Computed values

Compound & Space group & Functional & L* value & Redness (a*) & CIE b* & CIELAB chroma C* \\
\hline
SrCuAu4Ga2 & R-3m & DFT-r2SCAN & 87 & 2 & 9 & 9 \\
Pd$_8$In$_2$Sn & Immm & DFT-r2SCAN & 82 & -1 & 3 & 3 \\